DFT (r2SCAN) run on CsRbO in F-43m, #216 finished: density = 4.60 g/cm^3, energy above the convex hull of competing phases = 44 meV/atom, cohesive energy Ec = 2.47 eV atom⁻¹
r2SCAN+rVV10 run on Cs2MgCo2Se4 in P42/nnm finished: density = 4.86 g/cm^3, energy above the convex hull of competing phases = 51 meV/atom, cohesive energy Ec = 3.64 eV atom⁻¹
DFT (r2SCAN) run on MgZnSbN3 in Cc finished: density = 5.31 g/cm^3, cohesive energy Ec = 3.60 eV atom⁻¹
DFT (PBE) run on PrPtSi in P6_3/mmc, #194 finished: density = 9.15 g/cm^3, energy above the convex hull of competing phases = 29 meV/atom, density of states at the Fermi level = 0.79 per eV per atom
DFT (r2SCAN) run on Ca2MgTl in Fm-3m, #225 finished: density = 4.41 g/cm^3, energy above the convex hull of competing phases = 14 meV/atom, cohesive energy Ec = 2.32 eV atom⁻¹, density of states at the Fermi level = 0.46 per eV per atom
r2SCAN+D4 run on (Se4S4)(Cl2)4 in I4 finished: density = 2.36 g/cm^3, energy above the convex hull of competing phases = 252 meV/atom
DFT (r2SCAN) run on Hf2OsTe2 in R-3m, #166 finished: density = 10.13 g/cm^3, energy above the convex hull of competing phases = 518 meV/atom, cohesive energy Ec = 5.46 eV atom⁻¹, density of states at the Fermi level = 0.41 per eV per atom
DFT (r2SCAN) run on CoGa2S4 in I-4 finished: density = 3.75 g/cm^3, energy above the convex hull of competing phases = -17 meV/atom, cohesive energy Ec = 3.92 eV atom⁻¹
r2SCAN+U run on CoTiSb2O6 in I-42d, #122 finished: density = 4.78 g/cm^3, energy above the convex hull of competing phases = 73 meV/atom
DFT (r2SCAN) run on Li2SrMgP2 in P2/m, #10 finished: density = 2.68 g/cm^3, energy above the convex hull of competing phases = 26 meV/atom, cohesive energy Ec = 3.26 eV atom⁻¹
r2SCAN+rVV10 run on tetragonal PdBi2 finished: density = 11.79 g/cm^3, energy above the convex hull of competing phases = 49 meV/atom, cohesive energy Ec = 3.35 eV atom⁻¹, density of states at the Fermi level = 0.42 per eV per atom; vs experiment: density = 11.87 g/cm³ (β, X-ray density)
DFT (r2SCAN) run on TiTaAlC in P-3m1, #164 finished: density = 7.90 g/cm^3, energy above the convex hull of competing phases = 30 meV/atom, cohesive energy Ec = 6.66 eV atom⁻¹, density of states at the Fermi level = 0.24 per eV per atom